hexagonal TiCo₆As₄ [P6̄m2] by r2SCAN with spin–orbit coupling -> magnetocrystalline anisotropy coefficient -0.49 MJ/m³, MCA energy -0.061 meV per magnetic atom
thortveitite-type In₂Si₂O₇, Mg dopant on an In site, at the chemical potential limit most favorable to the defect by r2SCAN with HSE06 band edges (remark: further charges may be stable) -> formation energy with the Fermi level at midgap 0.96 eV
InIrF6 [C2/m] by r2SCAN+rVV10 -> magnitude of C_Q(Ir) 175 MHz, max. NQR freq. (Ir) 89.6 MHz
orthorhombic CrFe₅Co₆ [Immm] by r2SCAN with spin–orbit coupling -> orbital moment μ_L of Cr for spins parallel to the c axis -0.016 μ_B, orbital magnetic moment of chromium with spins along the a axis -0.017 μ_B
hexagonal ordered W₀.₇₅Mo₀.₂₅S₂ [P6̄m2] by HSE06 with spin–orbit coupling -> S (undoped, 600 K) -130 μV/K
SrPtAuAl5 [Imm2] by r²SCAN -> Au-site V_zz 3.31 ×10²¹ V/m², quadrupole asymmetry parameter for gold 0.76, magnitude of C_Q(Au) 43.7 MHz, max. NQR freq. (Au) 23.9 MHz
Fm-3m HfB12(111) on P63/mmc BaAgP(0001) by r2SCAN+rVV10 -> potential step due to the interface dipole 3.57 eV
Ra2In2O5 [Ima2], V on In's site, site 4b at 0.25 0.56 0.02, in the growth that favours it most by r2SCAN with HSE06 band edges (remark: further charges may be stable) -> formation energy with the Fermi level at midgap -1.49 eV
orthorhombic LiPu₂N₃ [Immm] by r²SCAN -> Pu 6d electron count per atom (filled states) 1.7, VBM-referenced center of mass of the occupied Pu 6d partial DOS -3.08 eV, Pu 5f electron count per atom (filled states) 4.9, VBM-referenced center of mass of the occupied Pu 5f partial DOS -1.22 eV, N 2p electron count per atom (filled states) 3.8, VBM-referenced center of mass of the occupied N 2p partial DOS -2.69 eV
rhombohedral CrAu₄Zn₃ [R3̄m] by r2SCAN with spin–orbit coupling -> magnetocrystalline anisotropy coefficient 1.79 MJ/m³, MCA energy 1.4 meV per magnetic atom
AgCdAlTe3 [Cm] by r2SCAN+rVV10 -> root-mean-square displacement of Ag along one axis at 0 K 0.054 Å, root-mean-square displacement of Cd along one axis at 0 K 0.049 Å, root-mean-square displacement of Al along one axis at 0 K 0.056 Å, root-mean-square displacement of Te along one axis at 0 K 0.043 Å
trigonal VFeAlC [P3̄m1] by r2SCAN with spin–orbit coupling -> orbital moment μ_L of V for spins parallel to the c axis -0.002 μ_B, orbital moment μ_L of Fe for spins parallel to the c axis 0.011 μ_B, orbital magnetic moment of vanadium with spins along the a axis 0.000 μ_B, orbital magnetic moment of iron with spins along the a axis 0.018 μ_B
tetragonal ordered Zr₀.₅Ti₀.₅O₂ [I4₁/a] by r²SCAN -> hole polaron effective mass 4.6 m_e
trigonal ordered Mg₀.₈Cd₀.₂S [P3m1], hole-type charge carriers by HSE06 with spin–orbit coupling -> peak τ-scaled power factor σS²/τ at 300 K 3.3 ×10¹⁰ W/(m K² s), peak τ-scaled power factor σS²/τ at 600 K 8.1 ×10¹⁰ W/(m K² s), peak τ-scaled power factor σS²/τ at 900 K 14 ×10¹⁰ W/(m K² s)
triclinic CsLiCuBr₄ [P1̄] by r2SCAN+rVV10 shifted to the HSE06 gap -> n (λ = 589 nm, E at 28° to a) 2.20, n (λ = 589 nm, E at 42° to c) 2.33, refractive index at 589 nm for light polarized at 34° to b 2.58
tetragonal Sc₃Os₂Al [P4/mmm], 189Os Mössbauer spectrum by r²SCAN -> eQV_zz(Os) 1.65 mm/s, Os-site V_zz 2.32 ×10²¹ V/m², quadrupole asymmetry parameter for osmium 0.00
tetragonal Mg₃TiIr₄ [P4/mmm], 193Ir Mössbauer spectrum by r²SCAN -> quadrupole splitting ΔE_Q of Ir -0.68 mm/s, Ir-site V_zz -4.40 ×10²¹ V/m², quadrupole asymmetry parameter for iridium 0.05
monoclinic Sc₄CoAu [C2/c] by r²SCAN -> Au-site V_zz -20.4 ×10²¹ V/m², quadrupole asymmetry parameter for gold 0.30
rhombohedral Sr₆P₃N [R3̄] by r2SCAN with spin–orbit coupling (remark: The undoped crystal's own electrons and holes change the coefficient by 10 μV/K or more up to 10¹⁸ per cm³ at 900 K, and the second set's often at heavier doping and lower temperature too. Those values hang on the gap, and on giving electrons and holes the same relaxation time. r2SCAN usually makes a gap too narrow; The holes are so heavy that they may hop rather than move in bands, which the calculation assumes) -> intrinsic a-axis thermopower at 600 K -919 μV/K, undoped c-axis Seebeck coefficient at 600 K -962 μV/K
tetragonal ScNiPt₆ [P4/mmm] by r²SCAN -> Ni-site V_zz 2.64 ×10²¹ V/m²
tetragonal ordered CdSn₀.₅Ge₀.₅P₂ [I4̄] by r²SCAN -> hole polaron effective mass 0.35 m_e
orthorhombic CsCdP₃O₉ [Pnma], T/K = 300 by r²SCAN -> median heat-carrier MFP 13 nm, median relaxation time of heat-carrying phonons 4.8 ps
rhombohedral NaBa₃TaO₆ [R3̄c], W dopant on a Ta site by r2SCAN with HSE06 band edges -> zero-phonon energy for hole capture at a centre of charge 0 3.96 eV, lattice relaxation energy for hole capture by the 0 charge state 0.95 eV, avg. phonon energy (h⁺ capture at q = 0) 73 meV, lower bound on the electron–phonon coupling strength (Huang–Rhys S) for hole capture at defect charge 0 13.0, classical barrier for nonradiative hole capture in charge state 0 2.40 eV, free-to-bound emission peak (radiative hole capture, initial q = 0) 3.01 eV
Pd3Au4Zn2 [Immm] by r²SCAN -> Au-site V_zz -5.59 ×10²¹ V/m², quadrupole asymmetry parameter for gold 0.76, magnitude of C_Q(Au) 73.9 MHz, max. NQR freq. (Au) 40.4 MHz